First-principles data

Within r²SCAN+rVV10, an unsupported (100) nanosheet comprising 8 cationic layers of orthorhombic Pca21-Hf0.5Zr0.5O2 (polar direction c, Hf/Zr/Hf/Zr plane sequence, each surface loses 2 O per 26 Å² cell and gains 2 F per O lost) (remark: not checked against measurements) is found to have a tensile (+) or compressive (−) surface stress along the cell's 5.04 Å axis of 0.44 N/m, an in-plane surface stress normal to the 5.04 Å lattice vector (positive = tensile) of -0.50 N/m and a magnitude of the surface shear stress along the 5.04 Å cell edge of 0.76 N/m.
Within r²SCAN+rVV10, an unsupported (010) nanosheet comprising 6 cationic layers of orthorhombic Pca21-HfO2 (substitutions of 2 N for 3 O on both sides, 1 per 26 Å² cell on each, polar c-axis) (remark: not checked against measurements) is found to have a tensile (+) or compressive (−) surface stress along the cell's 5.04 Å axis of -1.32 N/m, an in-plane surface stress normal to the 5.04 Å lattice vector (positive = tensile) of 2.30 N/m and a magnitude of the surface shear stress along the 5.04 Å cell edge of 5.37 N/m.